{"compound": "orthorhombic Cr2B", "method": "DFT-r2SCAN", "magnetization M [Bohr magnetons per atom]": 0.0}
{"compound": "Sr2MnPt4Sn3", "space_group": "P-4m2", "method": "DFT-r2SCAN", "size of the Mn NMR quadrupolar coupling C_Q [MHz]": 28.5, "highest nuclear quadrupole resonance frequency of manganese [MHz]": 8.56}
{"compound": "Hf4Ti2In3", "space_group": "C2/m", "method": "DFT-r2SCAN", "E_form [eV atom⁻¹]": -0.2}
{"compound": "Y5Co2Rh", "space_group": "I4/mcm", "method": "DFT-r2SCAN", "Bader partial charge averaged over Y sites [e]": 1.33, "Bader partial charge averaged over Co sites [e]": -1.88, "Bader partial charge averaged over Rh sites [e]": -2.88}
{"compound": "NiW3(PO4)6", "space_group": "P1", "method": "r²SCAN+U", "n-type DOS effective mass [m_0]": 4.5, "conduction-band effective DOS at 300 K [cm⁻³]": 2.4e+20, "separation between the lowest conduction band and the next one of the same spin [eV]": 0.01, "spin splitting between the conduction band edges [eV]": 0.11, "effective hole mass [m_0]": 33, "m*_DOS,h [m_0]": 7.4}
{"compound": "RaCoF6", "space_group": "P-1", "method": "DFT-HSE06", "calculated band gap [eV]": 3.8}
{"compound": "Tl3Mg2PaSe6", "space_group": "C2/m", "method": "r²SCAN+rVV10", "energy separation between the two highest valence bands [eV]": 0.62}
{"compound": "Rh4Zn2SnGe", "space_group": "P4/mmm", "method": "DFT-r2SCAN", "ħω_p (intraband, unscreened) [eV]": 5.16, "minimum unscreened plasma energy over polarizations [eV]": 4.75, "lowest plasmon excitation energy [eV]": 18.61, "solar-weighted absorptance of an optically thick sample [%]": 45, "T_lum (film thickness 10 nm) [%]": 29, "hyperbolic window width [eV]": 0.00}
{"compound": "CsRbV2O6", "space_group": "C2/c", "method": "DFT-r2SCAN", "hole effective mass along [010] [m_0]": 10, "a-axis hole mass m_h,a [m_0]": 13, "c-axis hole mass m_h,c [m_0]": 49}
{"compound": "Co5GaAl4", "space_group": "P4/mmm", "method": "DFT-r2SCAN", "largest sphere-integrated spin magnetic moment [μ_B]": 0.69}
{"compound": "CoPd3", "space_group": "P63/mmc", "method": "DFT-r2SCAN", "density of electronic states at ε_F [per eV per atom]": 1.05}
{"compound": "Cs2AgYbCl6", "space_group": "Fm-3m", "method": "r²SCAN+rVV10", "Yb 4f-band center vs. VBM (occupied states) [eV]": -1.66, "number of electrons in occupied 3p states per Cl atom": 5.6, "Cl 3p-band center vs. VBM (occupied states) [eV]": -2.23}